First-principles data

crystal  space group  method  result
rhombohedral Zn5Ag12Sr2  R-3m  r²SCAN  average volume per atom 19 Å3/atom
tetragonal CdCs2F5  P4/mmm  r²SCAN  position of the reflectivity dip 660 nm; dip reflectivity R_dip 5 %
monoclinic Zn3Mg9Ba  C2/m  r²SCAN  imaginary part of the interband dielectric function at 3 eV 6.4; imaginary part of the interband dielectric function at 5 eV 1.6
rhombohedral InAu2Ge  R-3m  r²SCAN  unscreened intraband plasma energy 9.07 eV; minimum unscreened ħω_p over polarizations 8.37 eV; lowest plasmon frequency 10.73 eV; plasmonic quality factor −ε1/ε2 at 633 nm 1.3; solar energy absorption of an opaque layer 15 %; visible light transmittance of a 10 nm film 17 %